formula; space group; theory; result
rhombohedral Sc4C2Bi; R-3m; DFT-r2SCAN; "Bader partial charge averaged over Sc sites 1.39 e; Bader partial charge averaged over C sites -2.32 e; Bader partial charge averaged over Bi sites -0.90 e"
orthorhombic TaRhAu2 intermetallic; Pmma; DFT-r2SCAN; "Bader partial charge averaged over Ta sites 1.56 e; Bader partial charge averaged over Rh sites -0.90 e; Bader partial charge averaged over Au sites -0.33 e"
LaPd3Ge2; C2/m; DFT-r2SCAN; "Bader partial charge averaged over La sites 1.61 e; Bader partial charge averaged over Pd sites -0.50 e; Bader partial charge averaged over Ge sites -0.05 e"
tetragonal Sr2CoRu3Si4 (strontium cobalt ruthenium silicide); P-4m2; DFT-r2SCAN; "Bader partial charge averaged over Sr sites 1.39 e; Bader partial charge averaged over Co sites -0.37 e; Bader partial charge averaged over Ru sites -1.10 e; Bader partial charge averaged over Si sites 0.22 e"
Ca2FeB10; Pbam; DFT-r2SCAN; "Bader partial charge averaged over Ca sites 1.51 e; Bader partial charge averaged over Fe sites 0.47 e; Bader partial charge averaged over B sites -0.35 e"
tetragonal Ba2MgAu3As4 (barium magnesium gold arsenide); P-4m2; DFT-r2SCAN; "Bader partial charge averaged over Ba sites 1.36 e; Bader partial charge averaged over Mg sites 1.60 e; Bader partial charge averaged over Au sites -0.55 e; Bader partial charge averaged over As sites -0.67 e"
trigonal Cr2UO6 (chromium uranium oxide); P-31m; r2SCAN+U; "Bader partial charge averaged over Cr sites 1.90 e; Bader partial charge averaged over U sites 3.10 e; Bader partial charge averaged over O sites -1.15 e"
orthorhombic CdC10N2H8Br2; Cmmm; r2SCAN+rVV10; "Bader partial charge averaged over N sites -1.33 e; Bader partial charge averaged over H sites 0.09 e; Bader partial charge averaged over Cd sites 1.15 e; Bader partial charge averaged over C sites 0.21 e; Bader partial charge averaged over Br sites -0.64 e"
FeInZrS3; Cmcm; DFT-r2SCAN; "Bader partial charge averaged over Fe sites 0.79 e; Bader partial charge averaged over In sites 0.77 e; Bader partial charge averaged over Zr sites 1.99 e; Bader partial charge averaged over S sites -1.18 e"
rhombohedral Ca2MgNi9 intermetallic; R-3m; DFT-r2SCAN; "Bader partial charge averaged over Ca sites 1.25 e; Bader partial charge averaged over Mg sites 1.61 e; Bader partial charge averaged over Ni sites -0.46 e"
monoclinic CuSc6S5 (copper scandium sulfide); C2/m; DFT-r2SCAN; "Bader partial charge averaged over Cu sites -1.87 e; Bader partial charge averaged over Sc sites 1.62 e; Bader partial charge averaged over S sites -1.57 e"
orthorhombic SrCu4S3 (strontium copper sulfide); Cmcm; DFT-r2SCAN; "Bader partial charge averaged over Sr sites 1.54 e; Bader partial charge averaged over Cu sites 0.39 e; Bader partial charge averaged over S sites -1.04 e"